Calculated properties

Calculations on a Co atom (in C4CoO4; bonded to 4 C, and to Si of the surface; Co-C 1.75 to 2.02 Å, Co-surface Si 2.28 Å) of reacted Co2(CO)8 (split into 2 × C4CoO4 (on Co and Si)) on Si-terminated bare CoSi2(111) surface (outermost trilayer Si-Co-Si) (adsorbed at an areal density of 0.91/nm²) with r²SCAN ΔSCF on r²SCAN+rVV10 geometries (remark: not checked against measurements; other products may be lower; less sure for a transition metal in a compound) yield an E_B(Co 2p3/2) + Φ(adsorbate-free surface) − E_B(Co 2p3/2, Co bonded to 5 C and Co in Co2(CO)8 gas) of -2.32 eV, an initial-state component of the Co 2p3/2 binding-energy shift with respect to Co bonded to 5 C and another Co in the free Co2(CO)8 molecule (vacuum-referenced by adding the adsorbate-free surface's work function) of -0.21 eV and a final-state term of the Co 2p3/2 CLS (ref. Co bound to 5 C and Co in Co2(CO)8 gas, adsorbate-free surface WF added) of -2.11 eV.
Calculations on a surface Co atom (bonded to 9 Co, and to 2 C and Ru of the adsorbate; level with the adsorbate-free surface's top heavy atom) beside the adsorbed product of the step Ru(dmbd)(CO)3 → Ru(dmbd)(CO)2* + CO* (dmbd = 2,3-dimethylbutadiene) on clean Co(0001) surface (adsorbed at an areal density of 1.19/nm²) with PBEsol ΔSCF on r²SCAN+rVV10 geometries (remark: its lab check passed, but had no case like this; the product may have lower forms; about the mean of a spin-split line) yield a Co 2p3/2 core-level shift with respect to the substrate line of -0.07 eV.